compound & space group & case & theory & remark & result \\
\hline
rutile tin(IV) oxide & - & interstitial vanadium diffusion, path: the lowest for long-range travel along one line, charge +3 & DFT-PBEsol & the supercell may bias an open shell's anisotropy; not checked against measurements & rate of change of the diffusion barrier with equibiaxial tensile strain in the (001) plane -59 meV/%; change in migration barrier per unit tensile strain, uniaxial stress along [100] -11 meV/% \\
cubic yttrium(III) oxide & - & interstitial Ti (Ti$_\text{i}$) diffusion, path: the lowest for long-range travel, charge +2 & DFT (r2SCAN) & the supercell may bias an open shell's anisotropy; not checked against measurements & lowest slope of migration energy vs. tensile biaxial strain in the (001) plane among hop orientations -92 meV/%; highest slope of migration energy vs. tensile biaxial strain in the (001) plane among hop orientations 18 meV/%; min. dE_m/dε over orientations (uniaxial stress ∥ [110], tensile ε > 0) -97 meV/%; maximum strain derivative of the migration barrier over orientations, uniaxial stress along [110] (tensile strain positive) 65 meV/% \\
4H-carborundum & P6$_{3}$mc, #186 & interstitial Cr (Cr$_\text{i}$) diffusion, path: the lowest for long-range travel within one plane, charge +1 & DFT-PBEsol & a change of spin could lower the barrier; the supercell may bias an open shell's anisotropy; not checked against measurements & rate of change of the diffusion barrier with equibiaxial tensile strain in the (001) plane 20 meV/%; min. dE_m/dε over orientations (uniaxial stress ∥ [100], tensile ε > 0) -71 meV/%; maximum strain derivative of the migration barrier over orientations, uniaxial stress along [100] (tensile strain positive) 57 meV/% \\